We ran the RPA on the spins' coupling (on r²SCAN+U's orbitals) on cubic Sc₂MnO₄ (Fd3̄m, No. 227) and found that its RPA energy difference ΔE = E(AFM) − E(FM) is -3 meV per magnetic atom.
We ran the RPA on the spins' coupling (on r²SCAN+U's orbitals) on triclinic VCu₂Ba₂F₁₂ (P1̄, No. 2) (remark: too small to rank the orders) and found that its RPA energy difference ΔE = E(AFM) − E(FM) is -4 meV per magnetic atom.
We ran the RPA on the spins' coupling (on r²SCAN+U's orbitals) on tetragonal VSnO₄ (I4₁md, No. 109) (remark: too small to rank the orders) and found that its RPA energy difference ΔE = E(AFM) − E(FM) is 0.0 meV per magnetic atom.
We ran the RPA on the spins' coupling (on r²SCAN+U's orbitals) on tetragonal PdK₂F₅ (P4/mmm, No. 123) (u: 1.5) and found that its RPA energy difference ΔE = E(AFM) − E(FM) is -191 meV per magnetic atom and its RPA superexchange coupling across one anion is -95.3 meV.
We ran the RPA on the spins' coupling (on r²SCAN+U's orbitals) on monoclinic MoP₃O₉ (Cc, No. 9) (remark: too small to rank the orders) and found that its RPA energy difference ΔE = E(AFM) − E(FM) is -1 meV per magnetic atom.
When monoclinic MoK₂F₅ (C2/c, No. 15) is calculated with the RPA on the spins' coupling (on r²SCAN+U's orbitals), the RPA energy difference ΔE = E(AFM) − E(FM) is -6 meV per magnetic atom and the RPA superexchange coupling across one anion is -3.0 meV.
When LiVOF3 (P21) is calculated with the RPA on the spins' coupling (on r²SCAN+U's orbitals) (remark: too small to rank the orders), the RPA energy difference ΔE = E(AFM) − E(FM) is 0.0 meV per magnetic atom.
We ran the RPA on the spins' coupling (on r²SCAN+U's orbitals) on MnC4N4H20Te2 (C2/c) (remark: too small to rank the orders) and found that its RPA energy difference ΔE = E(AFM) − E(FM) is -1 meV per magnetic atom.
When trigonal V₂Sc₄O₉ (P3̄c1, No. 165) is calculated with the RPA on the spins' coupling (on r²SCAN+U's orbitals), the RPA energy difference ΔE = E(AFM) − E(FM) is -7 meV per magnetic atom.
We ran the RPA on the spins' coupling (on r²SCAN+U's orbitals) on tetragonal MnCu₂I₄ (I4̄2m, No. 121) (remark: too small to rank the orders) and found that its RPA energy difference ΔE = E(AFM) − E(FM) is 0.0 meV per magnetic atom.
We ran the RPA on the spins' coupling (on r²SCAN+U's orbitals) on MnSe2O5 (C2/c) (remark: too small to rank the orders) and found that its RPA energy difference ΔE = E(AFM) − E(FM) is -2 meV per magnetic atom.
When trirutile-type MoLi₂F₆ is calculated with the RPA on the spins' coupling (on r²SCAN+U's orbitals) (remark: too small to rank the orders), the RPA energy difference ΔE = E(AFM) − E(FM) is 0.0 meV per magnetic atom.
We ran the RPA on the spins' coupling (on r²SCAN+U's orbitals) on orthorhombic MoUO₅ (Pcca, No. 54) and found that its RPA energy difference ΔE = E(AFM) − E(FM) is -3 meV per magnetic atom.
We ran the RPA on the spins' coupling (on r²SCAN+U's orbitals) on monoclinic VMg₂Cl₆ (C2/m, No. 12) and found that its RPA energy difference ΔE = E(AFM) − E(FM) is -12 meV per magnetic atom.
When PbNiF6 (R-3) is calculated with the RPA on the spins' coupling (on r²SCAN+U's orbitals) (remark: too small to rank the orders), the RPA energy difference ΔE = E(AFM) − E(FM) is -2 meV per magnetic atom.
When triclinic AgGeF₆ (P1̄, No. 2) is calculated with the RPA on the spins' coupling (on r²SCAN+U's orbitals) (remark: too small to rank the orders), the RPA energy difference ΔE = E(AFM) − E(FM) is 0.0 meV per magnetic atom.
We ran the RPA on the spins' coupling (on r²SCAN+U's orbitals) on triclinic Co₄K₁₀O₉ (P1, No. 1) and found that its RPA energy difference ΔE = E(AFM) − E(FM) is -45 meV per magnetic atom.
When triclinic Fe₂CaNaSi₄O₁₂ (P1, No. 1) is calculated with the RPA on the spins' coupling (on r²SCAN+U's orbitals) (remark: too small to rank the orders), the RPA energy difference ΔE = E(AFM) − E(FM) is -1 meV per magnetic atom.
We ran the RPA on the spins' coupling (on r²SCAN+U's orbitals) on monoclinic Fe₂O₅Te (P2₁/c, No. 14) and found that its RPA energy difference ΔE = E(AFM) − E(FM) is -128 meV per magnetic atom.
When gamma-FeO₂H (Cmc2₁, No. 36) is calculated with the RPA on the spins' coupling (on r²SCAN+U's orbitals), the RPA energy difference ΔE = E(AFM) − E(FM) is -94 meV per magnetic atom.
When Ba3Mo2O8 (C2) is calculated with the RPA on the spins' coupling (on r²SCAN+U's orbitals), the RPA energy difference ΔE = E(AFM) − E(FM) is -2 meV per magnetic atom.
We ran the RPA on the spins' coupling (on r²SCAN+U's orbitals) on trigonal Cr₅Ba₅O₁₄ (P3̄m1, No. 164) and found that its RPA energy difference ΔE = E(AFM) − E(FM) is -90 meV per magnetic atom.
When monoclinic Cr₃Fe₃Li₄Sb₂O₁₆ (Cm, No. 8) is calculated with the RPA on the spins' coupling (on r²SCAN+U's orbitals), the RPA energy difference ΔE = E(AFM) − E(FM) is -33 meV per magnetic atom.
When tetragonal MnCuTlS₂ (I4̄m2, No. 119) is calculated with the RPA on the spins' coupling (on r²SCAN+U's orbitals), the RPA energy difference ΔE = E(AFM) − E(FM) is -98 meV per magnetic atom and the RPA superexchange coupling across one anion is -24.5 meV.